bare Mo(110), MoO2Cl2 adsorbed on a full inhibitor layer of butyl(dimethylamino)dimethylsilane (bound by SiMe2(nBu)(NMe2) → SiC8H20N* + ½ H2; 2.0 per nm²), 1.54 nm² cell | r2SCAN+rVV10 (remark: the adsorbed precursor is ionized, so this holds only at about one per cell) | nearest-neighbour distance from the molecule's Mo to inhibitor H: 2.92 Å | z-position of the precursor Mo relative to the top heavy atom of the undisturbed layer: -0.8 Å | Q_Bader(adsorbate): -0.70 e
clean NiAl(110), Cl atom (bonded to Mo, and to Al of the surface; Cl-Mo 2.46 Å, Cl-surface Al 2.31 Å; one of 2 alike) of intact adsorbed MoOCl4, θ = 1.08 nm⁻² | PBEsol ΔSCF on r2SCAN+rVV10 geometries (remark: its lab check passed, but had no case like this; may be in another magnetic state; at best metastable, as a reacted form is lower) | chlorine 2p3/2 electron binding energy below the Fermi level after calibration against a single experimental peak: 198.76 eV
gaseous Mn(EtCp)2, name: bis(ethylcyclopentadienyl)manganese | B2GP-PLYP-D3(BJ)//ωB97X-D3(BJ) (remark: not checked against measurements; a ground state's spin is unsure) | vertical EA: 0.89 eV
Ta substituting for Sc at the Σ5 (210)[001] symmetric tilt grain boundary in L12 Al3Sc, 2.68 solute atoms per nm² | r²SCAN | shortest Ta-Al contact: 2.75 Å | change in grain boundary normal expansion with respect to the clean boundary: 0.03 Å
VSi2 in No. 180, randomly located silicon vacancy defects (V_Si), concentration 18% on the silicon sublattice, 12.2 per 100 sites overall | PBEsol (remark: the lattice partly rebuilt itself on relaxing; a cell changed shape, which a film might not allow) | calculated density: 4.52 g/cm³ | volume change relative to the perfect crystal with the same number of lattice sites (uncertainty at least 0.5 percentage points): -4.8 %
the reaction C2H5* → CH3* + CH2* on Ni/Si-terminated NiSi(111) | harmonic transition-state theory on rev-vdW-DF2 (remark: this method missed its lab check on barriers) | base-10 logarithm of the forward reaction rate constant in s⁻¹ at 200 °C: -10.7 | base-10 logarithm of the forward reaction rate constant in s⁻¹ at 300 °C: -6.6 | base-10 logarithm of the forward reaction rate constant in s⁻¹ at 400 °C: -3.8 | log10 of the reverse rate constant in s⁻¹ at 300 °C, per site at unit coverages: -10.0
hydrogen interstitial (H_i) in amorphous Ga-Zn oxide with Ga:Zn = 2:1, number of atoms: 168, sample index: 7, Fermi level: CBM, reference: ½H2 | HSE06 (relaxed in HSE06) (remark: a learned potential made the glass; the activation energy is too high, to judge by measurements) | formation energy of the most stable site plus percolation barrier for migration, charge +1: 0.99 eV
polar orthorhombic (Pca21) HfO2 with La on 6.25% of the cation sites and compensating vacancies on 1.56% of the O sites, (111) film at -2% biaxial strain, one quasi-random Hf30La2O63 cell, single domain, axis 1 the long one and 3 along the polarization as counted from fluorite | r2SCAN+rVV10 | electronic (clamped-ion) part of the piezoelectric coefficient e33: 0.59 C/m² | ion-relaxation contribution to e33: -2.44 C/m² | elastic constant C33 without internal-strain relaxation: 460 GPa
zincblende ZnSe in No. 216, point defect Ta_Zn | G0W0@r2SCAN + r2SCAN relaxation energies (remark: spin-orbit coupling matters here, and is left out; less sure for a partly filled d or f shell; an unsure finite-size correction; the host's gap may be too narrow; not converged with the cell's size; not checked against measurements) | (+2/+3) charge transition level above the VBM: 0.75 eV
α-cristobalite SiO2(101) with 4.9 F per nm², surface O atom (bonded to 2 Si; 1.4 Å below the surface's top heavy atom; one of 4 alike) | r2SCAN+rVV10 | oxygen–silicon bond length: 1.61 Å
gaseous CoBr(CO)3, name: bromotricarbonylcobalt | ωB97M-V//ωB97X-D3(BJ) | Co 3d AO contribution to the excess-electron MO (optimized anion): 66 % | C 2p AO contribution to the excess-electron MO (optimized anion): 12 % | Br 4p AO contribution to the excess-electron MO (optimized anion): 7 % | O 2p AO contribution to the excess-electron MO (optimized anion): 6 % | C 2s AO contribution to the excess-electron MO (optimized anion): 4 % | root-mean-square (RMS) radius of the orbital occupied by the extra electron in the geometry-optimized anion: 1.5 Å
monoclinic ZrO2 (P21/c) alloyed with Mg and Ta at 3.12% and 6.25% of the metal sites, respectively, 0 GPa, Zr29Ta2MgO64 quasirandom supercell, single configuration | PBEsol (remark: not checked against measurements) | smallest of the three pseudocubic lattice parameters: 5.113 Å | intermediate pseudocubic lattice constant: 5.195 Å | longest cell edge in the pseudocubic setting: 5.286 Å
am-Al2O3 with a surface OH concentration of 7.2 per nm², surface Al atom (bonded to 4 O, and to C of the adsorbate; 1.5 Å below the adsorbate-free surface's top heavy atom) beside intact adsorbed CH2, θ = 0.90 nm⁻² | PBEsol ΔSCF on r2SCAN+rVV10 geometries (remark: one small patch, and a learned potential made the glass; the surface is metastable, as it has a lower form; at best metastable, as a reacted form is lower; a bond of the surface opens) | EB(Al 2p3/2) − EB(substrate Al 2p3/2): 0.21 eV
a free-standing (011) film of 10 cation layers cut from monoclinic (P21/c) HfO2, bare | r2SCAN+rVV10 (remark: not checked against measurements) | average bond length in cation layer 1 from the surface (averaged over both surfaces): 2.062 Å | average bond length in cation layer 2 from the surface (averaged over both surfaces): 2.119 Å | average bond length in cation layer 3 from the surface (averaged over both surfaces): 2.123 Å | average bond length in cation layer 4 from the surface (averaged over both surfaces): 2.127 Å | average bond length in cation layer 5 from the surface (averaged over both surfaces): 2.125 Å
the reaction SiF2I2* → SiFI2* + F* on Si-terminated C54-TiSi2(111) | RPBE//rev-vdW-DF2 (remark: a lower path, on which other bonds change too, may exist; only an estimate, as no saddle converged; the reactant is unbound in this method, so this means little) | activation energy (Ea) relative to the adsorbed reactant state: 1.11 eV
F atom transfer from adsorbed AlClF2 to the Al-terminated Al3Ta(110) surface, leaving AlClF* | optB88-vdW//rev-vdW-DF2 (remark: the same calculation in rev-vdW-DF2 missed its lab check; the top lies below the separated reactants or products) | activation energy (Ea) relative to the adsorbed reactant state: 0.76 eV | transition-state level on the energy profile, with the gas-phase reactant as zero: -1.69 eV